Simulation summary

reduced-density amorphous InGaZnO₄ (ρ = 4.75 g cm⁻³), Zn atom (bonded to 4 O; 3.17 Å from the defect) at an O vacancy holding one H (charge +1; as H on metal; the missing O was bonded to 3 In; nearest metals In at 1.9 Å, In at 2.1 Å, In at 2.1 Å, Zn at 3.2 Å and Zn at 3.4 Å)
functional: r²SCAN
remark: such values missed their lab check; a learned potential made the glass
⁶⁷Zn C_Q: 27.7 MHz
quadrupolar asymmetry parameter η_Q: 0.26

a-In–Ga–Zn–O with cation ratio In:Ga:Zn = 5:1:3, Zn atom (bonded to 4 O at 1.91 to 2.31 Å), sample 4, generated by quenching, no defect introduced
functional: r²SCAN
remark: such values missed their lab check; a learned potential made the glass
⁶⁷Zn C_Q: 35.0 MHz
quadrupolar asymmetry parameter η_Q: 0.77

a-In–Ga–Zn–O with cation ratio In:Ga:Zn = 3:1:2, Zn atom (bonded to 4 O at 1.92 to 1.99 Å), sample 7, generated by quenching, no defect introduced
functional: r2SCAN with semicore states
remark: such values missed their lab check; a learned potential made the glass
⁶⁷Zn C_Q: 9.5 MHz

amorphous indium zinc oxide with an atomic In:Zn ratio of 1:1, Zn atom (bonded to 4 O at 1.90 to 2.27 Å), sample 1, generated by quenching, no defect introduced
functional: r2SCAN with semicore states
remark: such values missed their lab check; a learned potential made the glass
⁶⁷Zn C_Q: 33.4 MHz

amorphous indium zinc oxide with an atomic In:Zn ratio of 1:3, Zn atom (bonded to 4 O at 1.96 to 2.10 Å) (the higher in coupling of 2 such), sample 4, generated by quenching, no defect introduced
functional: r2SCAN with semicore states
remark: such values missed their lab check; a learned potential made the glass; the sign means little, as η is near 1
⁶⁷Zn C_Q: 18.4 MHz

a-In–Ga–Zn–O with cation ratio In:Ga:Zn = 1:3:6, Zn atom (bonded to 4 O; 3.01 Å from the defect) at interstitial H (charge -1; as H on metal; nearest metals Zn at 1.6 Å, Zn at 1.7 Å, Ga at 2.3 Å, Zn at 2.9 Å and Zn at 3.0 Å)
functional: LAK on r2SCAN geometries
remark: such values missed their lab check; a learned potential made the glass; usually not the lowest form at this charge
⁶⁷Zn C_Q: 19.7 MHz

a-In–Ga–Zn–O with cation ratio In:Ga:Zn = 1:1:2, Zn atom (bonded to 3 O; to 4 O without the defect; 2.57 Å from the defect) at an O vacancy holding two H (charge 0; as two H on metals; the missing O was bonded to 1 In and 3 Zn; nearest metals Zn at 1.8 Å, In at 2.1 Å, Zn at 2.1 Å, Zn at 2.6 Å and Zn at 3.5 Å)
functional: r²SCAN
remark: such values missed their lab check; a learned potential made the glass
⁶⁷Zn C_Q: 48.5 MHz
quadrupolar asymmetry parameter η_Q: 0.41

a-In–Ga–Zn–O with cation ratio In:Ga:Zn = 5:1:6, Zn atom (bonded to 4 O; 3.69 Å from the defect) at an O vacancy holding one H (charge -1; as H on metal; the missing O was bonded to 1 In, 1 Ga and 1 Zn; nearest metals Ga at 1.8 Å, Zn at 2.1 Å, In at 2.7 Å, In at 3.0 Å and Zn at 3.0 Å)
functional: HSE06 on r2SCAN geometries
remark: such values missed their lab check; a learned potential made the glass; it may ionize in a larger cell; metals trap two of the electrons, and in HSE06 such forms are almost never as stable as charge +1; includes a lasting rearrangement of the glass
⁶⁷Zn C_Q: 38.2 MHz

amorphous In-Ga-Zn oxide (In:Ga:Zn = 2:1:1), Zn atom (bonded to 4 O; 2.95 Å from the defect) at an O vacancy holding one H (charge +1; as H on metal; the missing O was bonded to 2 In, 1 Ga and 1 Zn; nearest metals In at 2.1 Å, Zn at 2.2 Å, In at 2.2 Å, Ga at 2.5 Å and Zn at 3.0 Å)
functional: HSE06 on r2SCAN geometries
remark: such values missed their lab check; a learned potential made the glass
⁶⁷Zn C_Q: 23.2 MHz

a-In–Ga–Zn–O with cation ratio In:Ga:Zn = 1:1:4, Zn atom (bonded to 4 O at 1.94 to 2.07 Å), sample 3, generated by quenching, no defect introduced
functional: r²SCAN
remark: such values missed their lab check; a learned potential made the glass
⁶⁷Zn C_Q: -18.6 MHz
quadrupolar asymmetry parameter η_Q: 0.81

amorphous indium zinc oxide with an atomic In:Zn ratio of 1:2, Zn atom (bonded to 4 O at 1.96 to 1.99 Å) (the higher in coupling of 2 such), sample 1, generated by quenching, no defect introduced
functional: r2SCAN with semicore states
remark: such values missed their lab check; a learned potential made the glass
⁶⁷Zn C_Q: 18.4 MHz

amorphous gallium zinc oxide with an atomic Ga:Zn ratio of 1:1, Zn atom (bonded to 4 O; 3.65 Å from the defect) at interstitial H (charge -1; as H on metal; nearest metals Ga at 1.6 Å, Zn at 2.4 Å, Ga at 3.0 Å, Ga at 3.2 Å and Zn at 3.3 Å)
functional: r²SCAN
remark: such values missed their lab check; a learned potential made the glass; usually not the lowest form at this charge
⁶⁷Zn C_Q: 20.9 MHz
quadrupolar asymmetry parameter η_Q: 0.55